Computed values

* amorphous InGaZnO4, Zn atom (neighbours O at 1.97, 2.05 and 2.18 Å; H at 1.72 and 1.77 Å; nearest metal Zn at 2.69 Å; 1.7 Å from the defect) at an O vacancy holding two H (charge 0; as two H on metals; the missing O was bonded to 1 Ga and 3 Zn; nearest metals Zn at 1.7 Å, Zn at 1.9 Å, Zn at 2.5 Å, Ga at 3.1 Å and In at 3.4 Å): DFT-r2SCAN (remark: not checked against measurements; a learned potential made the glass; with the core hole its sign may differ) Zn 1s binding energy shift in the initial-state approximation, relative to the Zn mean in the pristine film 0.58 eV, initial-state Zn 1s core-level binding energy shift relative to the same atom in the defect-free structure 0.44 eV
* monoclinic P21/c HfO2 co-doped with Y (6.25%) and Ta (6.25%) on the cation sublattice, εxx = εyy = 0% referred to the polar phase's (001) plane, this phase's own lowest-energy orientation, one SQS realization, Hf28Y2Ta2O64: r2SCAN+rVV10 average effective coordination number of O 3.4, mean bond length around O 2.124 Å
* an adlayer of OH on Si-terminated ZrSi2(021) (axes c < a < b), 0.92 nm² cell: r2SCAN+rVV10//rev-vdW-DF2 (remark: not checked against measurements; the surface itself rearranges) E_f per adsorbate at 8.7 nm⁻² (average, referenced to H2O(g) and H2(g)) -1.28 eV
* amorphous SiO2 with 4.1 Si-CH3 per nm², one impact of a neutral 25 eV Ar atom, incident along the normal, aimed at a point 0.1 Å from the highest Si atom, on a line that passes 1.28 Å from H 1.7 Å above the top and 1.40 Å from C 0.8 Å above the top, slab at 0 K, depths below the host's highest atom, negative above it: r2SCAN molecular dynamics (remark: the total energy wasn't well conserved; one trajectory, not a mean; a learned potential made the glass) projectile kinetic energy at 1.2 fs 25.01 eV, projectile kinetic energy at 7.1 fs 24.94 eV, projectile kinetic energy at 13 fs 24.37 eV, projectile kinetic energy at 19.1 fs 22.29 eV, projectile kinetic energy at 25.5 fs 18.36 eV, projectile kinetic energy at 34.3 fs 7.98 eV
* polar orthorhombic (Pca21) Hf0.5Zr0.5O2 with Si on 6.25% of the cation sites, (001) film at -3% biaxial strain, one quasi-random Hf15Zr15Si2O64 cell: DFT (LDA) (remark: not checked against measurements) a 5.070 Å, cell length b 4.830 Å, c-axis lattice constant 5.104 Å
* gaseous VOBr3⁺, doublet, cation of: tribromooxovanadium: ωB97X-D3(BJ) V–O distance 1.517 Å, shortest centre–ligand V–Br bond distance 2.214 Å, max. central atom-ligand distance d(V-Br) 2.330 Å, min ∠Br-V-Br 79 °, largest angle subtended at V by two Br atoms 119 °, minimum Br-V-O angle 111 °
* gas-phase dissociative ionization e⁻ + SiH3(OiPr) → SiH2(OiPr)⁺ + H + 2 e⁻: CCSD(T)//ωB97X-D3(BJ) (remark: not checked against measurements) thermodynamic threshold (T = 0 K) 10.70 eV
* alpha-Al2O3 in R-3c, no. 167, aluminum-site indium (InAl), charge state -2, In relaxed off-center: DFT-HSE06 distance r(In–O) to the 3 nearest O atoms adjacent to In or to its site before relaxation 2.16 Å, spring constant for stretching between indium and each of the 3 closest oxygen atoms adjacent to it or to its initial position 7.7 eV/Å², In–O distance (4th to 6th nearest O among the neighbors of In and of its initial site) 2.52 Å, In–O stretching force constant for the 4th to 6th nearest O among the neighbors of In and of its initial site 0.8 eV/Å²
* 180° domain boundary on (21-30) in wurtzite BN, IDB* inversion domain boundary, kinks every 2½ unit cells, wall step by motion of these kinks, biaxial strain of +4% normal to the c axis: r2SCAN+rVV10 (remark: this method missed its lab check) lattice expansion perpendicular to the wall plane 4 pm
* free pair of neutral calcium and krypton atoms, head-on impact, CM-frame energies, lowest electronic state obtained: scalar-relativistic MP2 (remark: not checked against measurements) closest-approach distance at 1 eV 2.523 Å, closest-approach distance at 3 eV 2.149 Å, closest-approach distance at 10 eV 1.784 Å, closest-approach distance at 30 eV 1.449 Å, closest-approach distance at 300 eV 0.808 Å, closest-approach distance at 1000 eV 0.546 Å
* amorphous oxide of Ga and Zn in the atomic ratio 2:1, Ga atom (bonded to 5 O; 3.58 Å from the defect) at interstitial H (charge -1; as H on metal; nearest metals Ga at 1.6 Å, Ga at 1.9 Å, Ga at 2.6 Å, Zn at 2.7 Å and Zn at 3.2 Å): HSE06 on r2SCAN geometries (remark: such values missed their lab check; a learned potential made the glass; usually not the lowest form at this charge) ⁷¹Ga quadrupole coupling C_Q (eQV_zz/h) 16.2 MHz
* hydroxylated monoclinic ZrO2(-111), with 4.5 bridging OH per nm², C atom (bonded to 2 C and N) of intact adsorbed aniline, coverage 0.75 per nm²: PBEsol ΔSCF on r2SCAN+rVV10 geometries (remark: its lab check passed, but had no case like this; a bond of the surface opens) C 1s binding energy (referenced to the vacuum level of the adsorbate-free surface, calibrated to one measured line) 290.60 eV
* amorphous In-Ga-Zn oxide (In:Ga:Zn = 2:1:1), O atom (bonded to 3 In and 1 Ga at 1.91 to 2.22 Å), defect-free, quenched sample 4: DFT-r2SCAN (remark: such values missed their lab check; a learned potential made the glass) nuclear quadrupole coupling constant C_Q of ¹⁷O 3.66 MHz, asymmetry parameter η of the electric field gradient tensor 0.30
* TaBr5 + HCl → TaBr4Cl + HBr (gas-phase protonolysis): ωB97X-D3(BJ) change in entropy from reactants to products at 298 K and 1 bar 8.4 J/(mol K), zero-point vibrational energy contribution to the heat of reaction -0.6 kJ/mol
* the aqueous cleavage of the Si-N bond of Si(NH2)2F-NHSiH3 (a cluster model of silicon nitride) by water (helped by NH4⁺), 3 further explicit waters, etchant at 1 mol/L, associative path: ωB97M-V/C-PCM//B3LYP-D4 (remark: this method missed its lab check) Gibbs free energy of the reactant complex relative to the separated reactants at 25 °C 31.1 kJ/mol, relative Gibbs energy of TS1 (Si-O formation, 25 °C, separated reactants taken as zero) 46.3 kJ/mol, Gibbs energy change from the separated reactants to the first intermediate (adduct) at 25 °C 40.3 kJ/mol, G(TS2) − G(separated reactants) for H transfer at 25 °C 53.4 kJ/mol, Gibbs free energy of the second intermediate (adduct) relative to the separated reactants at 25 °C 42.2 kJ/mol, G(TS3, 2 H transfers) − ΣG(isolated reactants) at 25 °C 47.4 kJ/mol
* free pair of neutral oxygen and titanium atoms, head-on impact, CM-frame energies, lowest electronic state obtained: scalar-relativistic LDA (remark: not checked against measurements) closest-approach distance at 1000 eV 0.3608 Å, closest-approach distance at 3000 eV 0.2228 Å
* AlMe2(OiPr) adsorbed on hydroxylated anatase TiO2(001), with 4.7 terminal OH per nm², non-dissociative adsorption, θ = 0.78 nm⁻²: RPBE-D3//r2SCAN+rVV10 (remark: not checked against measurements; the real surface's reconstruction is left out; counts from the monomer, though the vapour can be largely dimers) binding energy to the surface (negative if bound) -1.95 eV
* triclinic HgCs in P-1, no. 2, r²SCAN geometry, a < b < c setting: DFT-HSE06 resistivity-mean free path product ρλ in the constant-λ approximation (from the orientationally averaged conductivity) 48.5 ×10⁻¹⁶ Ω m²
* gas-phase reaction Cu(hfac)(C2Me2) → Cu(hfac) + butyne, C2Me2: 2-butyne, butyne: 2-butyne, hfac: hexafluoroacetylacetonato: CCSD(T)//PBE0-D3(BJ) bond strength as the dissociation enthalpy at T = 298 K 175.1 kJ/mol
* amorphous In-Ga-Zn oxide (In:Ga:Zn = 1:3:2), O atom (neighbours Ga at 1.85 Å (which has 4 O), Ga at 1.99 Å (4 O), Zn at 1.99 Å (4 O), In at 2.37 Å (5 O); 2.45 Å from the defect) at an O vacancy (charge 0; the missing O was bonded to 2 In and 1 Ga; nearest metals In at 1.6 Å, Ga at 1.9 Å, In at 2.0 Å, Ga at 3.2 Å and Ga at 3.2 Å): r2SCAN ΔSCF (remark: not checked against measurements; a learned potential made the glass) oxygen 1s core-level binding energy minus its mean value in the film without defects 0.32 eV
* SrAu3In3 in Pmmn, r2SCAN structure, axes a < b < c: r2SCAN + spin-orbit coupling ρλ along the a axis at constant λ 14.5 ×10⁻¹⁶ Ω m², product of bulk resistivity and electron mean free path for current along b, with constant mean free path 20.0 ×10⁻¹⁶ Ω m², ρ₀λ product along c (constant mean free path approximation) 27.3 ×10⁻¹⁶ Ω m², resistivity-mean free path product ρλ in the constant-λ approximation (from the orientationally averaged conductivity) 19.3 ×10⁻¹⁶ Ω m²
* fluorinated hexagonal wurtzite (P6_3mc) ZnO(10-10) with 11.9 F/nm², top Zn atom (originally bonded to 4 F and 1 O) carrying 2 NMe3, 1.34 nm² slab cell: r2SCAN+rVV10 (remark: a state may be metastable; the surface is metastable, as it has a lower form) atoms-in-molecules (AIM) Bader charge of Zn 1.33 e, combined Bader charge of the ligands 0.33 e, outward atomic displacement of Zn 1.58 Å, shortest Zn–surface bond length 1.98 Å, number of bonds still linking the Zn atom to the surface 3
* P63mc 4H-SiC with 1.56% substitution of C by P (7.6×10²⁰ cm⁻³), charge-neutral periodic doping, hexagonal site bonded to 4 silicon atoms, cell fixed to the undoped r2SCAN lattice, dopant site symmetry 3m, no spin-orbit interaction: HSE06 on r2SCAN geometries (remark: not checked against measurements; another form is close in energy, and other methods may prefer it) relative band velocity at EF (doped/undoped, with the dopant-array band-folding correction) 1.01, spectral weight retained by the unfolded band at EF 98 %, site-projected band weight on P (Fermi surface) 2.2 %, projection of the pristine host band onto the atom the dopant replaces, at the Fermi surface 0.3 %
* gaseous SnCl3(O2CH), name: trichloro(formato)tin: binary-encounter-Bethe (BEB) theory on Hartree-Fock orbitals with an ωB97M-V threshold (remark: not checked against measurements) maximum total electron-impact ionization cross section 15.6 Å², electron kinetic energy at the ionisation cross-section peak (E_peak) 78 eV